DFT results

InGaTe$_2$ (space group P6$_3$mc, #186) was studied in DFT (LDA), where its calculated band-gap energy equals 0.00 eV. Within DFT (r2SCAN), HfZr2SiO8 (space group Pm) is found to have a cell volume per atom of 11.5 Å^3/atom. argutite (GeO$_2$) was studied in TPSS (remark: without LO-TO splitting), where its highest-frequency Γ mode without LO–TO splitting equals 820 cm^-1. As measured, it has a highest zone-centre phonon of 870 cm⁻¹ (rutile, single crystal, B2g, Raman). Within DFT-PBEsol, MgZn3O4 (space group P3m1) (-3.6% biaxial strain in the (0001) plane) is found to have a strain energy of 21.96 meV per atom and an average in-plane stress (tensile positive) of -8.259 GPa. Within DFT (LDA), Bi$_3$Se$_4$ (space group R$\bar{3}$m, #166) (+1.6% uniaxial strain along [1-100], other dimensions held) is found to have a calculated band-gap energy of 0.00 eV. Nb$_3$Mo$_3$AgAl (space group Pmm2, #25) (+2.4% uniaxial strain along [010]) was studied in DFT-PBEsol, where its D(E) averaged from about 0.2 eV below to about 0.2 eV above E$_F$ equals 1.054 states/eV per atom, its strain energy equals 7.930 meV per atom and its uniaxial stress σ (positive in tension) equals 6.590 GPa. YCoTeSe (space group P3m1, #156) was studied in DFT (LDA), where its D(E) averaged from about 0.2 eV below to about 0.2 eV above E$_F$ equals 0.684 states/eV per atom and its mean magnitude of the group velocity on the Fermi surface equals 3.133 10⁵ m/s. Within DFT-PBEsol, NaYAsBr (space group P4/mmm, #123) (-3% biaxial strain in the (001) plane) (remark: without LO-TO splitting) is found to have a highest-frequency Γ mode without LO–TO splitting of 226 cm^-1.